Simulation summary

| Compound | Symmetry | Theory | Average distance between Ba and its 12 nearest neighbours [angstrom] | Average distance between Ca and its 12 nearest neighbours [angstrom] |
|---|---|---|---|---|
| BaCa3P4As4 | Cm | GGA-PBEsol | 3.333 | 3.249 |